Simulation summary

PBE+D3(BJ) gives As on the Se site in rhombohedral BiSbSeTe2 (R3m, #160) (doped with 14.3% arsenic) a cell length a of 4.232 Å, a unit-cell edge length c of 29.65 Å, an average distance from the dopant site to its 6 nearest neighbors of 2.969 Å and a relative variation of the volume per atom of -0.151 %.

DFT-PBEsol predicts that O on the N site in cubic aluminum nitride (Fm-3m, #225) (1 in every 16 substituted) has a cell length a of 4.076 Å, an average distance from the dopant site to its 6 nearest neighbors of 2.095 Å and a relative variation of the volume per atom of 2.013 %.

DFT-PBE gives monoclinic Y2TaNbO8 (C2, #5) a cell length a of 7.069 Å, a b of 11.08 Å and a unit-cell edge length c of 5.106 Å.

DFT-PBE gives cubic lanthanum aluminate (Pm-3m, #221) a cell length a of 3.811 Å, a density of 6.418 g/cm^3, an average nearest-neighbor distance ⟨dNN⟩ of 2.063 Å and an average distance between Al and its 6 nearest neighbours of 1.905 Å. In the lab, LaAlO3 (Pm-3m) shows a = 3.792 Å (cubic, cubic cell). In the lab, LaAlO3 (rhombohedral perovskite, R-3c) shows a density of 6.51 g/cm³.

DFT-PBEsol predicts that C on the P site in trigonal In3NPAs (P3m1, #156) (1 in every 4 substituted) has a cell length a of 3.919 Å, a unit-cell edge length c of 9.847 Å, an average distance from the dopant site to its 4 nearest neighbors of 2.174 Å and a relative variation of the volume per atom of -4.029 %.

DFT-PBE gives 2H-copper gallium oxide (P6_3/mmc, #194) a cell length a of 3.022 Å, a unit-cell edge length c of 11.57 Å, a density of 6.001 g/cm^3, an average nearest-neighbor distance ⟨dNN⟩ of 1.910 Å and a minimum atomic pair distance r_min of 1.873 Å. As measured, CuGaO2 (R-3m) has a density of 6.034 g/cm³ (X-ray).

DFT (LDA) predicts that Ge on the B site in a sheet of AlBN2 (1 in every 8 substituted) has a cell length a of 2.818 Å, a b of 4.975 Å, a thickness excluding van der Waals radii of 0.000 Å, an average distance from the dopant site to its 3 nearest neighbors of 1.872 Å and an areal strain based on area per atom of 3.204 %.

DFT-PBE predicts that S on the Cl site in rock-salt silver chloride (doped with 6.25% sulfur) has a cell length a of 5.623 Å, an average distance from the dopant site to its 6 nearest neighbors of 2.548 Å and a relative variation of the volume per atom of 0.905 %.

DFT-PBE predicts that tetragonal PbTiO3 (P4mm) has a cell length a of 3.842 Å, a unit-cell edge length c of 4.760 Å, a density of 7.163 g/cm^3, an average nearest-neighbor distance ⟨dNN⟩ of 1.993 Å and an average distance between Pb and its 4 nearest neighbours of 2.488 Å. As measured, it has a = 3.902, c = 4.143 Å (tetragonal perovskite) and a density of 7.9 g/cm³ (single crystal).

DFT-PBE predicts that B on the C site (site 1 of 2) in rhombohedral Hf5Al2C3 (R-3m, #166) (doped with 16.7% boron) has a cell length a of 3.295 Å, a unit-cell edge length c of 51.39 Å, an average distance from the dopant site to its 6 nearest neighbors of 2.348 Å and a relative variation of the volume per atom of 1.256 %.

DFT-PBEsol gives hexagonal titanium nitride (P-6m2, #187) a cell length a of 2.871 Å, a unit-cell edge length c of 2.675 Å, a density of 5.382 g/cm^3, an average nearest-neighbor distance ⟨dNN⟩ of 2.130 Å and a minimum atomic pair distance r_min of 2.130 Å. Experimentally, TiN (face-centred cubic, Fm-3m) has a density of 5.4 g/cm³ (298 K).

DFT-PBE predicts that Li on the Zn site (site 3 of 4) in trigonal CdZn2O3 (P3m1, #156) (1 in every 12 substituted) has a cell length a of 3.380 Å, a unit-cell edge length c of 16.73 Å, an average distance from the dopant site to its 4 nearest neighbors of 2.073 Å and a relative variation of the volume per atom of -0.421 %.

DFT-r2SCAN gives Nb substituting for Zr in C15 ZrV2 (Fd-3m) (1 in 8) a cell length a of 7.313 Å, an average distance from the dopant site to its 16 nearest neighbors of 3.022 Å and a relative variation of the volume per atom of -1.016 %.

DFT-PBE gives Sn on the Al site in cubic AlGa3Sb4 (P-43m, #215) (1 in every 4 substituted) a cell length a of 6.268 Å, an average distance from the dopant site to its 4 nearest neighbors of 2.857 Å and a relative variation of the volume per atom of 2.551 %.

DFT-PBEsol predicts that Cl on the Se site in monoclinic Ge4SSeTe2 (Pm, #6) (1 in every 4 substituted) has a cell length a of 4.119 Å, a b of 4.050 Å, a unit-cell edge length c of 11.47 Å, an average distance from the dopant site to its 6 nearest neighbors of 3.017 Å and a relative variation of the volume per atom of 0.196 %.

PBE+D3(BJ) gives monoclinic Bi2Sb4Se3Te6 (C2/m, #12) a cell length a of 21.97 Å, a b of 4.224 Å, a unit-cell edge length c of 10.97 Å, a density of 6.947 g/cm^3, an average nearest-neighbor distance ⟨dNN⟩ of 2.993 Å and a ∠(a, c) of the conventional cell of 116.4 degrees.